## amorphous GeO2, electrons trapped by the film itself
HSE results
remark: this method missed its lab check; a learned potential made the glass; often inside a band
1σ site-to-site variation in the vertical trap level above E_V, charge state change -1 to -2: 0.16 eV